Calculated properties

DFT-r2SCAN run on Cu (#225), ordered substitutional alloy with Ag occupying 1/16 of the Cu sites, neutral Cu15Ag cell of symmetry Im-3m, in tension along [110], other stresses relaxed finished: transverse strain (along [001], at 8.8% tensile strain) = -8.5 %, transverse strain (along [001], at 10% tensile strain) = -10.2 %
DFT-HSE06 run on wurtzite GaN (#186), Si_Ga-Ca_Ga, charge +1, spin 1/2, about C1 symmetry, nucleus: Ga with 4 N at 1.93 to 1.96 Å, 1.96 Å from the atom with the most spin finished: quadrupole coupling eQVzz/h of ⁶⁹Ga = 22.0 MHz, field-gradient asymmetry η = 0.25, net spin on the atom (in its Voronoi cell) = -0.008 electrons, net s spin on the atom (in its PAW sphere) = -0.006 electrons, net p spin on the atom (in its PAW sphere) = -0.012 electrons, net d spin on the atom (in its PAW sphere) = 0.008 electrons